compound	functional	result
A15 Nb3Au(100) on hexagonal YB2(10-11)	r²SCAN+rVV10	interface separation energy 3.37 J/m2; minimum interfacial distance 2.26 Å; work function of the film minus that of the substrate 1.25 eV
tetragonal Cu2WS4(001) on rock-salt LiF(100)	r²SCAN+rVV10	interface separation energy 0.23 J/m2; minimum interfacial distance 2.86 Å; potential step due to the interface dipole -0.04 eV